Calculated properties

α-aluminum oxide, Y–C defect pair (Y_Al–C_O), charge -1, spin 1/2, about C1 symmetry, nucleus: O with 4 Al at 1.85 to 1.96 Å, 2.65 Å from the atom with the most spin / HSE06 hybrid DFT / atomic p spin population ρp (PAW sphere): 0.019 electrons